Simulation summary

compound	symmetry	system	functional	result
Sc2CaO4	Pnma, No. 62	+5.4% shear strain between [100] and [010]	HSE06 hybrid DFT	calculated band gap 5.22 eV
Lu2Co3NiSi4	C222	-	r2SCAN meta-GGA	lattice constant a 5.393 Å; lattice constant b 9.608 Å; lattice constant c 5.394 Å; density 8.291 g/cm³; mean distance to the nearest neighbour 2.382 Å
ordered In0.75Ga0.25P	Amm2, No. 38	+0.75% biaxial strain in the (001) plane	DFT (PBEsol)	hole mass (harmonic mean over directions) 0.141 m_e; energy relative to the unstrained cell 0.783 meV/atom; mean in-plane stress, positive in tension 0.717 GPa
BiInCs2Br6	Fm-3m, No. 225	+2% biaxial strain in the (001) plane	HSE06 hybrid DFT	volume 43.7 Å³/atom